| Formula | Space group | System | Theory | Remark | Result | experiment |
|---|---|---|---|---|---|---|
| CoPd4 | I4/mmm | spins parallel | PBEsol | - | density of states within about 0.4 eV of the Fermi level 1.320 states/eV per atom; spin polarisation near the Fermi level -32.40 %; largest spin moment on one atom 2.027 μB | - |
| InAl2P3 | C2/m | at 1 GPa | SCAN | doubtful | hole mass (harmonic mean over directions) 0.363 m_e | - |
| cinnabar-type HgSe | - | - | optB88-vdW | - | hole mass (harmonic mean over directions) 2.786 m_e | HgSe (zinc blende, F-43m): hole mass = 0.78 m_e (single value) |
| In3Al2N2As3 | R3m, no. 160 | - | r²SCAN | - | lattice constant a 3.872 Å; lattice constant c 47.70 Å; density 5.237 g/cm³; mean distance to the nearest neighbour 2.255 Å; shortest distance from In to its first shell of neighbours 2.157 Å; longest distance from In to its first shell of neighbours 2.590 Å | - |
| beta-Al2TiO5 | - | -2.4% isotropic strain within the (001) plane | SevenNet-0 (machine-learned potential) | - | energy relative to the unstrained cell 13.86 meV/atom; mean in-plane stress, positive in tension -8.957 GPa | - |
| NaLi2MoO4 | I-42m, no. 121 | same cell size and shape as NaLi2CrO4 | r2SCAN+rVV10 | - | density of states within about 0.2 eV of the Fermi level 0.180 states/eV per atom; spin polarisation near the Fermi level 99.99 %; largest spin moment on one atom 0.777 μB | - |
| C30H18 | C2/c, no. 15 | at 4 gigapascals | AK13 | - | computed band gap 1.2 eV | - |
| anti-ReO3-type Na3N | - | - | TM | - | density of states within about 0.2 eV of the Fermi level 0.724 states/eV per atom; mean Fermi velocity 1.261 10⁵ m/s | - |